Computed values

formula & space group & case & method & remark & cell spin magnetic moment [Bohr magnetons] & maximum site-projected spin moment [Bohr magnetons] \\
\hline
TiCoNiZn & F-43m & Pd substituting for Co, 1 in 8 & GGA-PBEsol & doubtful & 0.928 & 0.123 \\
U2N2S & P-3m1 & neutral N vacancy, 30-atom cell & HSE06 & - & 27 & 1.704 \\
chalcopyrite copper gallium sulfide & - & Sc_Cu, 1 in every 10 substituted & N12 & doubtful: the moment doesn't fit the electron count, so bands are partly filled on this k-mesh & 1.257 & 0.586 \\
Ba2CoReO6 & Fm-3m & neutral Co-on-Re antisite, 40-atom cell & vdW-DF2 & not the ground state & 12 & 2.290 \\
chromium thiophosphate & C2/m & As_P, 1 in every 6 substituted & r²SCAN+rVV10 & - & 18 & 2.846 \\
MgO8S2Sr & R-3 & F_O (3-fold site), 1 in every 24 substituted & r²SCAN & - & 1 & 0.165 \\
Ba2LaO6Ta & R-3 & Pt_Ta, 1 in every 4 substituted & LDA & - & 0.999 & 0.409 \\
wolframite-type nickel molybdate & P2/c & P_Ni, 1 in every 4 substituted & r²SCAN & not the ground state; doubtful & 5 & 1.607 \\